Q: What does HSE06 give for rhombohedral YLiS₂ (R3̄m, #166)?
A: The shear modulus (Hill average) is 29.99 GPa, the Young's modulus (Hill average) is 75.15 GPa, the Poisson's ratio (Hill average) is 0.253, the longitudinal speed of sound in a polycrystal is 5.258 km/s, the transverse speed of sound in a polycrystal is 3.024 km/s and the elastic Debye temperature is 366.8 K.